compound; space group; case; functional; total magnetic moment per atom [μB per atom]
trigonal Co2 Cu1; P-3m1, No. 164; (0001) biaxial strain, ε = -2%; PBEsol; 1.03
MgMnO2; C2/m; on the lattice of CdMnO2; PBE; 0.00